Simulation summary

Formula  System  Functional  Remark  Log10 of the forward rate constant in s⁻¹ (200 °C)  Log10 of the forward rate constant in s⁻¹ (300 °C)  Log10 of the forward rate constant in s⁻¹ (400 °C)
CH<sub>3</sub>CH(CH<sub>3</sub>)OH* dissociation to CH<sub>3</sub>C(CH<sub>3</sub>)OH* + H* on PF<sub>3</sub>/Rh(111) with 3.0 PF<sub>3</sub> species/nm²  1.01 nm² cell  harmonic transition-state theory on RPBE//rev-vdW-DF2  may be too fast, as any rise to the separated fragments isn't counted  1.3  3.2  4.7